Calculated properties

formula, space group, case, functional, remark, result
a-InZnO (In:Zn = 1:1), -, "O atom (neighbours Zn at 1.94 Å (which has 4 O), Zn at 2.04 Å (4 O), In at 2.17 Å (6 O), In at 2.45 Å (4 O); 3.85 Å from the defect) at an O vacancy (charge 0; the missing O was bonded to 1 In and 2 Zn; nearest metals Zn at 1.7 Å, In at 1.8 Å, Zn at 2.3 Å, Zn at 3.4 Å and Zn at 3.5 Å)", HSE06 ΔSCF on r2SCAN geometries, not checked against measurements; a learned potential made the glass; the structure isn't a minimum in HSE06, O 1s binding energy relative to the average for oxygen in the defect-free film -0.47 eV
alpha-GaN, -, "Cd_Ga-Fe_Ga pair, charge 0, spin 2, about C1 symmetry, nucleus: Ga with 4 N at 1.93 to 1.97 Å, 3.19 Å from the atom with the most spin", HSE06, -, ⁶⁹Ga quadrupolar coupling constant CQ 10.7 MHz; asymmetry parameter η 0.21; Voronoi atomic spin population ρ 0.011 electrons; site-projected net spin of s character (PAW sphere) 0.003 electrons; local p-channel spin population (PAW-sphere projection) 0.007 electrons; d contribution to the site's PAW-sphere spin magnetisation 0.002 electrons
the transition state of the gas-phase silylation RhCl(PF3)2 + SiHCl3 → Rh(SiCl3)(PF3)2 + HCl, -, "singlet path, step 1 of 2", ωB97X-D3(BJ), -, H-Cl internuclear distance for the bond formed in going from reactants to products 2.88 Å; Mayer bond order (MBO) of the H–Cl bond created during the reaction 0.00
the reaction H2* → 2 H* on Si-terminated tetragonal WSi2(112) precovered with 12.1 Si per nm², -, 1.24 nm² cell, RPBE//rev-vdW-DF2, the surface itself rearranges, "forward activation barrier from the adsorbed reactant 1.15 eV; reverse reaction barrier with respect to separately adsorbed products 1.54 eV; transition-state energy referenced to the vapor-phase reactant 1.19 eV; change in transition-state energy from the clean surface, with both energies relative to the gas 0.44 eV"
4H-SiC, P63mc, "B on Si's site next to Sc on Si's site, 4H polytype, charge -1, Cs symmetry, local vibrational mode: the 2nd highest of 4, mostly of atoms other than the defect's B, in a phonon gap", r2SCAN, -, "squared amplitude of the normalised mass-weighted eigenvector on a nearby C atom (highest value among 3 such atoms) 0.22; kinetic energy distribution (KED) fraction for one carbon atom 1.69 Å from the defect's boron 0.17; normalized kinetic energy distribution (KED) weight of the C atom contributing 2nd most to the mode out of 3 nearby 0.11; kinetic energy distribution (KED) fraction for one carbon atom 1.84 Å from the defect's boron 0.07; squared amplitude of the normalised mass-weighted eigenvector on a C atom 1.74 Å from the defect B, larger of 2 such values 0.05; fraction of the mode's kinetic energy on a nearby C atom (3rd largest contribution among 3 such atoms) 0.04"
TiN(001)/amorphous HfO2/TiN(001), -, Hf atom (bonded to 5 O at 2.01 to 2.43 Å and 2 N at 2.12 to 2.50 Å; bonded to the added N; 2.6 Å into the amorphous HfO2 from the electrode's outer plane) at interstitial N (2.2 Å into the amorphous HfO2 from the electrode's outer plane) in a stack, LAK ΔSCF on r2SCAN geometries, "atoms' shifts narrowly missed their lab check; one small model of the interface; the stack has a lower, rebuilt form; includes a wider rearrangement of the stack; without the defect, a final state screened by an electron from the metal, up to 1 eV under the poorly screened one; the frozen core made Hf's shifts 21% too large in test molecules", Hf 4f core-level shift (CLS) referenced to the same atom in the defect-free cell 0.09 eV
a-InGaO (In:Ga = 1:5), -, "O atom (bonded to 3 Ga at 1.83 to 1.89 Å), defect-free, quenched sample 4", HSE06 on r2SCAN geometries, such values missed their lab check; a learned potential made the glass, NQCC C_Q for ¹⁷O 6.69 MHz
ZnO, P63mc, "wurtzite structure, in tension along [2-1-13], other stresses relaxed", RPBE, -, Cauchy stress at 15% tensile strain 15.5 GPa; Cauchy stress at 17.5% tensile strain 17.0 GPa; Cauchy stress at 20% tensile strain 17.8 GPa; Cauchy stress at 21.2% tensile strain 17.6 GPa
hexagonal La2O3, -, "point defect Ni_La, charge 0, spin 3/2, about C3v symmetry, nucleus: La with 7 O at 2.36 to 2.77 Å, 3.93 Å from the atom with the most spin, mean of 6 alike", r2SCAN on HSE06 geometries, hardly checked against measurements for such a metal; the isotropic part lacks core polarization, A_iso(¹³⁹La) 8.03 MHz; b(¹³⁹La) (A∥ = a_iso + 2b) 1.60 MHz
surface reaction H2O2(ads) → 2 OH(ads) on Mo(110) with 2.3 EtCp per nm² coadsorbed, -, 1.75 nm² cell, harmonic transition-state theory on rev-vdW-DF2, "this method missed its lab check on clean surfaces' barriers; an adsorbed state may be short-lived; no saddle, as the path falls straight to the products", "log10(k1/s⁻¹), forward step, T = 200 °C 12.5; log10(k1/s⁻¹), forward step, T = 300 °C 12.4; log10(k1/s⁻¹), forward step, T = 400 °C 12.3"
near-interface Si dangling-bond defect backed by one Si and two O in SiO2 on Si(001) (model 2), -, "0.9 Å into the amorphous SiO2 from interface 1, total charge 0, reaction: Si-F → bare Si + F in a nearby bond", HISS, one path at one site in one model; the end is hardly a minimum; not checked against measurements, energy of reaction (final minus initial state) 3.28 eV
prereaction complex for the ligand exchange WHCl4(g) + AlH3(g) → WH2Cl3(g) + AlH2Cl(g), -, doublet, ωB97X-D3(BJ), -, Al-Cl internuclear distance for the bond formed in going from reactants to products 3.49 Å; Mayer bond order (MBO) of the Al–Cl bond created during the reaction 0.00
"second transition state (TS2) of Ge–Si bond oxidation by H2O2 in water, GeH2(SiH3)–SiH3 SiGe model cluster", -, "1 further explicit water, etchant at 1 mol/L, multistep oxidation; at this point: Ge-O forms, Ge-Si breaks and O-O breaks", B3LYP-D4/C-PCM, -, Ge–Si distance to the leaving group 2.445 Å; magnitude of the unstable-mode frequency 193 1/cm; length of the partially formed Ge-O bond 2.747 Å; angle θ between the incipient bond and the bond to the leaving group (LG) 43 deg
"initially bare Al(111), then modified (added Br: 4.8 per nm²)", -, "recoil ejection of AlBr from the surface, kick along the outward normal to the group AlBr as a whole with ligands that it shared with its neighbours, which has 7 Al-Al and 1 Br-Al bonds to the surface and whose Al lies 3.38 Å below the highest atom, 0.83 nm² cell at 0 K", RPBE on r2SCAN geometries, the same calculation in r2SCAN missed its lab check on differences between elements' cohesive energies, "unrelaxed binding energy of AlBr (cost of removal as a neutral unit, all atoms fixed) 1.95 eV"
c-In2O3, -, "Ga_In-Va_In pair, on the In site with 6 O neighbours at a mean 2.19 Å and the In site with 6 O neighbours at a mean 2.19 Å, net spin 1 μB at charge -2 and 0 μB at charge -3, in a metastable form at charge -3", r2SCAN, "one charge is never the lowest (negative U); the host also self-traps holes; such barriers missed their lab check, and real ones can be far lower", Marcus barrier height for hole trapping at the defect with charge -3 0.13 eV
RhF6* → RhF5* + F* on Rh(111) precovered with 6.0 CH3/nm², -, 1.01 nm² cell, RPBE//rev-vdW-DF2, the search may have missed a lower arrangement of the layer, "forward activation barrier from the adsorbed reactant 0.93 eV; change in transition-state energy from the clean surface, with both energies relative to the gas -0.01 eV"